r2SCAN+rVV10 run on cesium magnesium bromide in P6₃/mmc, #194 finished: rms displacement along one axis at 0 K (Cs) = 0.054 Å, rms displacement along one axis at 0 K (Mg) = 0.062 Å, rms displacement along one axis at 0 K (Br) = 0.052 Å
DFT (r2SCAN) run on BiAlTeO₆ in P312, #149 finished: rms displacement along one axis at 0 K (Bi) = 0.031 Å, rms displacement along one axis at 0 K (Al) = 0.044 Å, rms displacement along one axis at 0 K (Te) = 0.028 Å, rms displacement along one axis at 0 K (O) = 0.054 Å
DFT (r2SCAN) run on Ba₂NdRuO₆ in C2/m, #12 finished: rms displacement along one axis at 0 K (Ba) = 0.039 Å, rms displacement along one axis at 0 K (Nd) = 0.030 Å, rms displacement along one axis at 0 K (Ru) = 0.029 Å, rms displacement along one axis at 0 K (O) = 0.064 Å
DFT (r2SCAN) run on HoMoO₄F in P2₁/c, #14 finished: rms displacement along one axis at 0 K (Ho) = 0.031 Å, rms displacement along one axis at 0 K (Mo) = 0.034 Å, rms displacement along one axis at 0 K (O) = 0.061 Å, rms displacement along one axis at 0 K (F) = 0.062 Å
DFT (r2SCAN) run on Ca2PdNbO6 in P21/m finished: rms displacement along one axis at 0 K (Ca) = 0.049 Å, rms displacement along one axis at 0 K (Pd) = 0.031 Å, rms displacement along one axis at 0 K (Nb) = 0.032 Å, rms displacement along one axis at 0 K (O) = 0.057 Å
r2SCAN+rVV10 run on yttrium sesquichloride in C2/m, #12 finished: rms displacement along one axis at 0 K (Y) = 0.041 Å, rms displacement along one axis at 0 K (Cl) = 0.055 Å
DFT (r2SCAN) run on KLaO₂ in R3̄m, #166 finished: rms displacement along one axis at 0 K (K) = 0.061 Å, rms displacement along one axis at 0 K (La) = 0.034 Å, rms displacement along one axis at 0 K (O) = 0.063 Å
DFT (r2SCAN) run on ThPd2Si2 in I4/mmm finished: rms displacement along one axis at 0 K (Th) = 0.029 Å, rms displacement along one axis at 0 K (Pd) = 0.039 Å, rms displacement along one axis at 0 K (Si) = 0.049 Å
DFT (r2SCAN) run on weberite-type Nd₃NbO₇ in Pnma, #62 finished: rms displacement along one axis at 0 K (Nd) = 0.033 Å, rms displacement along one axis at 0 K (Nb) = 0.032 Å, rms displacement along one axis at 0 K (O) = 0.059 Å
DFT (r2SCAN) run on AgAlO2 in P63/mmc finished: rms displacement along one axis at 0 K (Ag) = 0.037 Å, rms displacement along one axis at 0 K (Al) = 0.042 Å, rms displacement along one axis at 0 K (O) = 0.049 Å
DFT (r2SCAN) run on chalcopyrite silver aluminum sulfide finished: rms displacement along one axis at 0 K (Ag) = 0.055 Å, rms displacement along one axis at 0 K (Al) = 0.052 Å, rms displacement along one axis at 0 K (S) = 0.053 Å
r2SCAN+U run on Nd₂CoMnO₆ in P2₁/c, #14 finished: rms displacement along one axis at 0 K (Nd) = 0.032 Å, rms displacement along one axis at 0 K (Co) = 0.037 Å, rms displacement along one axis at 0 K (Mn) = 0.034 Å, rms displacement along one axis at 0 K (O) = 0.055 Å
DFT (r2SCAN) run on L21 Ni₂TiGa finished: rms displacement along one axis at 0 K (Ni) = 0.049 Å, rms displacement along one axis at 0 K (Ti) = 0.042 Å, rms displacement along one axis at 0 K (Ga) = 0.041 Å
r2SCAN+U run on BaNiCr₂O₈ in R3̄, #148 finished: rms displacement along one axis at 0 K (Ba) = 0.041 Å, rms displacement along one axis at 0 K (Ni) = 0.042 Å, rms displacement along one axis at 0 K (Cr) = 0.039 Å, rms displacement along one axis at 0 K (O) = 0.062 Å
r2SCAN+rVV10 run on CaMg₅Sb₄ in P3̄m1, #164 finished: rms displacement along one axis at 0 K (Ca) = 0.056 Å, rms displacement along one axis at 0 K (Mg) = 0.064 Å, rms displacement along one axis at 0 K (Sb) = 0.041 Å
DFT (r2SCAN) run on magnesium metagermanate ilmenite finished: rms displacement along one axis at 0 K (Mg) = 0.048 Å, rms displacement along one axis at 0 K (Ge) = 0.032 Å, rms displacement along one axis at 0 K (O) = 0.050 Å
r2SCAN+U run on La₂AlVO₆ in P2₁/c, #14 finished: rms displacement along one axis at 0 K (La) = 0.033 Å, rms displacement along one axis at 0 K (Al) = 0.042 Å, rms displacement along one axis at 0 K (V) = 0.035 Å, rms displacement along one axis at 0 K (O) = 0.057 Å
r2SCAN+rVV10 run on rock-salt lanthanum arsenide finished: rms displacement along one axis at 0 K (La) = 0.035 Å, rms displacement along one axis at 0 K (As) = 0.042 Å
r2SCAN+U run on NaCr₃O₈ in C2/m, #12 finished: rms displacement along one axis at 0 K (Na) = 0.072 Å, rms displacement along one axis at 0 K (Cr) = 0.040 Å, rms displacement along one axis at 0 K (O) = 0.063 Å
r2SCAN+U run on Sr₃CoTi₂O₉ in P3̄m1, #164 finished: rms displacement along one axis at 0 K (Sr) = 0.039 Å, rms displacement along one axis at 0 K (Co) = 0.032 Å, rms displacement along one axis at 0 K (Ti) = 0.038 Å, rms displacement along one axis at 0 K (O) = 0.058 Å
DFT (r2SCAN) run on Ba2Zn2P2O in C2/m finished: rms displacement along one axis at 0 K (Ba) = 0.040 Å, rms displacement along one axis at 0 K (Zn) = 0.046 Å, rms displacement along one axis at 0 K (P) = 0.052 Å, rms displacement along one axis at 0 K (O) = 0.065 Å
DFT (r2SCAN) run on Ge₂P₂S₆ in P2₁/c, #14 finished: rms displacement along one axis at 0 K (Ge) = 0.053 Å, rms displacement along one axis at 0 K (P) = 0.048 Å, rms displacement along one axis at 0 K (S) = 0.059 Å
DFT (r2SCAN) run on scheelite-type dysprosium vanadate finished: rms displacement along one axis at 0 K (Dy) = 0.030 Å, rms displacement along one axis at 0 K (V) = 0.036 Å, rms displacement along one axis at 0 K (O) = 0.056 Å
r2SCAN+U run on CaNi2O3(O2) in Pmmn finished: rms displacement along one axis at 0 K (Ca) = 0.052 Å, rms displacement along one axis at 0 K (Ni) = 0.038 Å, rms displacement along one axis at 0 K (O) = 0.057 Å